Computed values

HSE06@PBE run on Al₂SeS, 2D sheet, +3% biaxial strain in its plane (remark: doubtful) finished: ionization potential = 6.42 eV